First-principles data

Ga3In2AsSb4(11-20) surface (R3m), 6.6 Å film by DFT (PBEsol) -> ionization energy 4.68 eV
GaIn2BiS6(010) surface (P21/m), 5.7 Å film by DFT (PBEsol) -> ionization energy 5.89 eV
AuYSrSe3(010) surface (P21/m), 4.1 Å film by hybrid DFT (HSE06) -> ionization energy 5.57 eV
ordered In0.5Ga0.5As(100) surface (P-4m2), 6.2 Å film by HISS -> ionization energy 5.46 eV
InBiSe3(100) surface (Pnma), 9.8 Å film by hybrid DFT (HSE06) -> ionization energy 6.50 eV
ordered InSe0.5S0.5, 2D slab by PBE0@PBE -> ionization energy 6.94 eV
GaNbO4 (P2/c), (010) surface, 11.1 Å film by WC -> ionization energy 7.35 eV
Nb2Li2Se3S(11-20) surface (P3m1), 5.2 Å film by DFT (PBEsol) -> ionization energy 4.61 eV
TiHf3S2Se6 (C2/m), 2D slab, 2 layers by r²SCAN+D3(BJ) -> ionization energy 5.82 eV
Bi2Se2Te (R3m), 2D slab, 1 layer by HISS (remark: doubtful) -> ionization energy 6.00 eV
Sn2Pb2S3Se(10-10) surface (R-3m), 3.6 Å film by HISS -> ionization energy 4.83 eV
Sr3AsSb(100) surface (Pmmn), 7.1 Å film by DFT (LDA) -> ionization energy 3.47 eV
SrMg2P2 (P-3m1), (11-20) surface, 10.7 Å film by HSE12s -> ionization energy 4.64 eV
TaFr2OCl5(100) surface (I4mm), 10.6 Å film by hybrid DFT (HSE06) -> ionization energy 7.54 eV
AuK2Cs3As2, slab model of the (11-20) surface, about 9 Å thick (on the ordered crystal's own axes), with Cu for the outermost Au by HISS+SOC (remark: doubtful: this k-mesh is coarse for a metal) -> ionization energy 2.37 eV
MnKCl3(100) surface (P4/mbm), 3.4 Å film by DFT (PBEsol) (remark: not the ground state) -> ionization energy 4.58 eV
InGaAl3P5 (R3m), (11-20) surface, 7.8 Å film by DFT (PBEsol) -> ionization energy 5.58 eV
ordered Cd0.8Zn0.2S, slab model of the (010) surface, about 10 Å thick ({110} on the underlying cubic axes), with Se for the outermost S by HSEsol -> ionization energy 6.24 eV
MnZn2N3 (Cmc21), (100) surface, 4.7 Å film by HSE03 (remark: not the ground state; doubtful: this k-mesh is coarse for a metal) -> ionization energy 5.08 eV
MnRbO4(001) surface (Pnma), 7.6 Å film by DFT (PBEsol) -> ionization energy 7.48 eV
Ba2NH(11-20) surface (P-3m1), 3.9 Å film by MS1 -> ionization energy 1.67 eV
IrCsS2(11-20) surface (P63/mmc), 9.4 Å film by DFT (PBEsol) -> ionization energy 3.02 eV
BiGaCsH(11-20) surface (P3m1), 13.6 Å film by DFT (PBEsol) -> ionization energy 3.65 eV
ordered Cd0.8Zn0.2Se(11-20) surface (R3m), 6.3 Å film by DFT (r2SCAN) -> ionization energy 5.90 eV
ZnHg2STe2(100) surface (I-4m2), 10.9 Å film by DFT (PBEsol) -> ionization energy 4.99 eV
Zn3Mg3S5Se(010) surface (Cm), 17.7 Å film by MS2 -> ionization energy 6.24 eV
BiAgBaSe3(010) surface (P21/m), 6.4 Å film by DFT (PBEsol) -> ionization energy 4.56 eV
Ta2Ca2O7(110) surface (C2/m), 5.4 Å film by HSE12+SOC -> ionization energy 8.17 eV
ilmenite-type SnZnO3(11-20) surface (R-3), 5.3 Å film by DFT (PBEsol) -> ionization energy 6.92 eV
PuI3 (Cmcm), 2D slab, 2 layers by r²SCAN+D3(BJ) -> ionization energy 5.56 eV
SbInSeTe2 (R3m), sheet, 2 layers by PBE0@PBE (remark: doubtful) -> ionization energy 5.12 eV
Mn2SrF6(010) surface (C2/m), 4.1 Å film by HSEsol (remark: not the ground state) -> ionization energy 6.74 eV